{"compound": "RbK₂OBr", "space_group": "P4/mmm, #123", "method": "r²SCAN+rVV10", "n(Br 4p) per atom summed over filled states": 5.7, "normalized first moment of the occupied Br 4p projected density of states about the VBM [eV]": -4.29}
{"compound": "Sc6SbSe5", "space_group": "C2/m", "method": "r²SCAN", "reflectivity for light of wavelength 450 nm [%]": 26, "reflectivity for light of wavelength 550 nm [%]": 18, "reflectivity for light of wavelength 633 nm [%]": 23, "reflectivity for light of wavelength 650 nm [%]": 29}
{"compound": "MgCoP4O12", "space_group": "C2/c", "method": "HSE06", "computed bandgap energy [eV]": 4.97}
{"compound": "La₂BiNiO₆", "space_group": "P2₁/c, #14", "method": "r²SCAN+U", "11 component of the elastic stiffness tensor in Voigt notation [GPa]": 212, "12 component of the elastic stiffness tensor in Voigt notation [GPa]": 122, "13 component of the elastic stiffness tensor in Voigt notation [GPa]": 102, "22 component of the elastic stiffness tensor in Voigt notation [GPa]": 205, "23 component of the elastic stiffness tensor in Voigt notation [GPa]": 108, "33 component of the elastic stiffness tensor in Voigt notation [GPa]": 197}
{"compound": "Sc₂MgAu₆", "space_group": "C2/m, #12", "method": "r²SCAN", "computed bandgap energy [eV]": 0.00}
{"compound": "Ba₃Bi₂O₆", "space_group": "P-1, #2", "method": "r²SCAN", "n(O 2p) per atom summed over filled states": 5.2, "normalized first moment of the occupied O 2p projected density of states about the VBM [eV]": -1.53}
{"compound": "Sc₂Ir₅AlSi₂", "space_group": "P4/mbm, #127", "method": "r²SCAN", "real part ε_1 of the complex permittivity for 633 nm light": 7.6, "Im(ε) at 633 nm": 12}
{"compound": "TaPd₆Cu", "space_group": "P4/mmm, #123", "method": "r²SCAN", "L* value": 84, "a* value": -3, "b* value": -1, "CIELAB chroma": 3}
{"compound": "Sc₄NiRh₂Ga", "space_group": "R-3m, #166", "method": "r²SCAN", "reflectivity for light of wavelength 450 nm [%]": 33, "reflectivity for light of wavelength 550 nm [%]": 31, "reflectivity for light of wavelength 633 nm [%]": 40, "reflectivity for light of wavelength 650 nm [%]": 44}
{"compound": "TiGaAl₄", "space_group": "Cmc2₁, #36", "method": "r²SCAN", "reflectivity for light of wavelength 450 nm [%]": 64, "reflectivity for light of wavelength 550 nm [%]": 63, "reflectivity for light of wavelength 633 nm [%]": 63, "reflectivity for light of wavelength 650 nm [%]": 64}
{"compound": "IrTe₆I₃", "space_group": "R-3c, #167", "method": "r²SCAN+rVV10", "n(I 5p) per atom summed over filled states": 5.3, "normalized first moment of the occupied I 5p projected density of states about the VBM [eV]": -1.88}
{"compound": "As₂TeSe₂", "space_group": "R3m, #160", "method": "r²SCAN+rVV10 shifted to the HSE06 gap", "computed optical absorption onset relative to E_g [eV]": 0.09, "threshold energy for direct absorption of 10 per micrometer [eV]": 1.22, "direct optical absorption coefficient α at λ = 589 nm [per μm]": 76, "η_max of an ideal 0.5 μm thick solar cell (direct transitions only) [%]": 26.8}